Simulation summary

At the r²SCAN level, SrPd$_{5}$P$_{2}$ (#71) shows an ε″ (interband, 3 eV) of 9.2 and an ε″ (interband, 5 eV) of 5.0.
At the r2SCAN+rVV10 shifted to the HSE06 gap level, LiAg2UCl8 (P2/m, no. 10) shows a n(0) of 2.13, an ε$_{∞}$ of 4.53, a n(589 nm) of 2.43, a birefringence in the long-wavelength limit of 0.076, an optical birefringence at 589 nm of 0.080 and a photon energy hν at the 1 per micron onset of direct absorption of 1.81 eV.
According to r²SCAN, LaRh2Ga2 (P4/nmm) has an ε″ (interband, 0.5 eV) of 57, an ε″ (interband, 0.75 eV) of 49, an ε″ (interband, 1 eV) of 41, an ε″ (interband, 1.25 eV) of 34, an ε″ (interband, 1.5 eV) of 24 and an ε″ (interband, 2 eV) of 19.
According to r²SCAN, Ca$_{2}$Pd$_{2}$Cu$_{4}$P$_{5}$ (#139) has an elastic stiffness constant C$_{11}$ of 194 GPa, an elastic stiffness constant C$_{12}$ of 57.4 GPa, an elastic stiffness constant C$_{13}$ of 83.6 GPa, an elastic stiffness constant C$_{33}$ of 193 GPa, an elastic stiffness constant C$_{44}$ of 64.1 GPa and an elastic stiffness constant C$_{66}$ of 39.4 GPa.
At the r²SCAN level, Y6NiRu5 (Cmmm) shows a Ni-site V$_{zz}$ of 0.63 ×10²¹ V/m², a quadrupole asymmetry parameter for nickel of 0.49, an absolute value of eQV_zz/h at the nickel nucleus of 2.46 MHz and a highest-frequency Ni NQR line of 1.28 MHz.
According to r²SCAN, ZrMnRuRh (#216) has a CIELAB lightness L* of 78, a colour parameter a* of 3, a b* of -2 and a chroma C* of 3.
At the r2SCAN shifted to the HSE06 gap level, BaHgCr$_{2}$O$_{8}$ (#148) shows a n$_{⊥c}$ (λ = 589 nm) of 2.28 and a real part of the refractive index for E ∥ c at 589 nm of 2.23.
According to r²SCAN, Ti$_{6}$PdAu (#200) has a logarithmic volume derivative of the magnetic moment of 3.72 and an incompressibility K of 141 GPa.